crystal; space group; system; method; remark; result
Ba3Al2Sn3; P21/m; neutral Sn vacancy (3-fold site), 32-atom cell, from the pure elements; HSE; doubtful: it includes the strain energy of another functional's geometry; formation energy 1.77 eV
(010) orthorhombic BaMg5Pt2 surface; Immm; 8.2 Å film; HSE12s; doubtful; density of states within about 0.2 eV of the Fermi level 0.444 states/eV per atom
Ga6NP3As2; Pm; -; SOGGA; -; theoretical band gap 0.00 eV
SnGe4Si; I-4m2; -; PET-OMat-S (machine-learned potential); without LO-TO splitting; highest zone-center phonon 360 cm-1
CoPtNi2; I4/mmm; (100) surface, 7.2 Å film; r²SCAN; -; "density of states within about 0.2 eV of the Fermi level 1.085 states/eV per atom; spin polarisation near the Fermi level -72.42 %; largest spin moment on one atom 2.109 μB"
tetragonal Sc7TaAg4Zn4; I4/mmm; close pair; PET-OMAD-S (machine-learned potential); -; interaction energy of the pair (negative for attraction) -0.331 eV
trigonal HfTiInN; P-3m1; neutral Ti antisite on the In site, 32-atom cell, from the pure elements; N12; doubtful: it includes the strain energy of another functional's geometry; formation energy 1.02 eV
monoclinic Ni5As2; C2/c; neutral Ni vacancy defect (11-fold site), 28-atom cell, Ni-rich; mBEEF; doubtful: it includes the strain energy of another functional's geometry; formation energy 0.15 eV